Calculations on gaseous Zn(C10H18NO)2 (C10H18NO has SMILES CCC(CC)N=C(C)C=C(C)[O-]) (from the crystal with space group P21/c, 4 formula units per primitive cell) with rev-vdW-DF2 yield a total dipole moment μ_tot of 2.87 D, a mean Zn–O bond distance of 1.966 Å and a mean Zn–N bond distance of 1.994 Å.
With PBE0-D3(BJ), we obtain for gaseous [GaH3]2 a molecular dipole of 0.00 D, a HOMO energy, E_HOMO of -8.70 eV, a calculated frontier orbital energy gap of 7.53 eV, an E_ZPE of 113.6 kJ mol⁻¹, an absolute entropy at 298 K (standard state) of 297 J/(mol K) and a harmonic IR peak position of the most intense band of 1333 cm⁻¹.
With ωB97M-V without VV10//ωB97X-D3(BJ), we obtain for gaseous EtCpH (name: 1-ethylcyclopentadiene) a μ_tot of 0.77 D and an α_iso (static, electronic) of 12.4 Å³.
Calculations on gaseous Al(tBu)Cl2 (name: (tert-butyl)dichloroaluminium) with ωB97M-V without VV10//ωB97X-D3(BJ) yield a μ_tot of 2.14 D.